With r²SCAN+rVV10 on rescaled rev-vdW-DF2 geometries, we obtain for subsurface interstitial B under the Si-terminated PtSi(011) surface (axes b < a < c, 1.3 B atoms/nm², most stable site 2.37 to 4.73 Å deep) (remark: the same calculation in rev-vdW-DF2 missed its lab check on pure metals; a host atom moved far off its site) an energy of absorption per B atom from BH3 gas with release of 3/2 H2 gas (negative if exothermic) of 1.33 eV.

With r²SCAN+rVV10 on rescaled rev-vdW-DF2 geometries, we obtain for an interstitial S atom beneath the Pt(111) surface (2.1 S atoms/nm², most stable site 2.15 to 4.3 Å deep) (remark: the same calculation in rev-vdW-DF2 missed its lab check on pure metals; in this small cell a structure with slid planes lies lower) an energy change on absorbing S from H2S(g) and releasing H2(g) (negative if energetically favourable) of 2.33 eV and an energy relative to the S adatom of 4.49 eV.